First-principles data

According to DFT-r2SCAN, cubic NbZr3O (Pm-3m, No. 221) has a mean Bader effective charge Q_B of Zr of 0.93 e, a mean Bader effective charge Q_B of Nb of -1.24 e and a mean Bader effective charge Q_B of O of -1.55 e.

According to DFT-r2SCAN, NpPt5Si (P4/mmm) has a mean Bader effective charge Q_B of Np of 1.69 e, a mean Bader effective charge Q_B of Pt of -0.63 e and a mean Bader effective charge Q_B of Si of 1.47 e.

According to r²SCAN+rVV10, monoclinic H2TeO4 (P21/c, No. 14) has a mean Bader effective charge Q_B of H of 0.65 e, a mean Bader effective charge Q_B of Te of 3.52 e and a mean Bader effective charge Q_B of O of -1.20 e.

According to DFT-r2SCAN, monoclinic SnPd5 (C2/m, No. 12) has a mean Bader effective charge Q_B of Pd of -0.18 e and a mean Bader effective charge Q_B of Sn of 0.90 e.

At the DFT-r2SCAN level, monoclinic Ni2Mg3La3 (C2/m, No. 12) shows a mean Bader effective charge Q_B of La of 0.92 e, a mean Bader effective charge Q_B of Mg of 0.30 e and a mean Bader effective charge Q_B of Ni of -1.84 e.

At the DFT-r2SCAN level, cubic K2SiH6 (Fm-3m) shows a mean Bader effective charge Q_B of K of 0.83 e, a mean Bader effective charge Q_B of Si of 2.81 e and a mean Bader effective charge Q_B of H of -0.74 e.

At the r²SCAN+U level, henmilite (Ca2CuB2O12H12) (P-1, No. 2) shows a mean Bader effective charge Q_B of Ca of 1.66 e, a mean Bader effective charge Q_B of Cu of 1.17 e, a mean Bader effective charge Q_B of H of 0.60 e, a mean Bader effective charge Q_B of B of 2.43 e and a mean Bader effective charge Q_B of O of -1.38 e.

According to DFT-r2SCAN, monoclinic Na2OHCl (P21/m, No. 11) has a mean Bader effective charge Q_B of Na of 0.88 e, a mean Bader effective charge Q_B of O of -1.40 e, a mean Bader effective charge Q_B of H of 0.52 e and a mean Bader effective charge Q_B of Cl of -0.88 e.